Calculated properties

[r2SCAN] Ni4GeSi3 (space group Pmm2): unit-cell parameter c = 4.699 Å, mass density = 6.917 g/cm^3, mean distance to the closest neighbouring atom = 2.327 Å, mean Ge–neighbor distance (10 nearest neighbors) = 2.544 Å
[PBEsol] ZrSiSe (space group P4/nmm), iodine substituting for selenium, 1 in 8 (remark: doubtful): unit-cell parameter c = 9.211 Å
[PBEsol] ScHF2 (space group P4/mmm), oxygen substituting for fluorine, 25% O (remark: doubtful): unit-cell parameter c = 3.747 Å
[PBEsol] schafarzikite-type NiSb2O4, germanium substituting for antimony, 1 in 8 (remark: not the ground state): unit-cell parameter c = 5.929 Å, ⟨d⟩ from the doped site to its 3 NNs = 1.922 Å, per-atom volume change ΔV/V0 = -2.532 %
[PBEsol] Ag9Au5 (space group P3m1), mercury substituting for gold (site 4 of 5), 20% Hg (remark: doubtful): unit-cell parameter c = 33.04 Å
[PBEsol] anatase-type ZrO2, phosphorus substituting for oxygen, 1 in 20: unit-cell parameter c = 10.62 Å, ⟨d⟩ from the doped site to its 3 NNs = 2.513 Å, per-atom volume change ΔV/V0 = 2.611 %
[PBEsol] Ag2O (space group P42/nnm), nitrogen substituting for oxygen, under -0.8% of biaxial strain in the (001) plane, 25% N (remark: doubtful): unit-cell parameter c = 4.689 Å
[PBEsol] GaBAs2 (space group R3m), silicon substituting for gallium, 1 in 7 (remark: doubtful): unit-cell parameter c = 18.49 Å